First-principles data

1. 2H-WSe2 (No. 194), Si interstitial defect: DD-RSH-CAM nearest-neighbour Si–Se distance, charge state +2 2.55 Å, nearest-neighbour Si–Se distance, charge state 0 2.10 Å, nearest-neighbour Si–Se distance, charge state -1 2.10 Å, nearest-neighbour Si–Se distance, charge state -2 2.09 Å
2. wurtzite CdSe (No. 186), Si on the Cd site: HSE06 hybrid DFT (remark: this charge state isn't settled) nearest-neighbour Si–Se distance, charge state +2 2.31 Å, off-center displacement of Si (charge state +2) 0.01 Å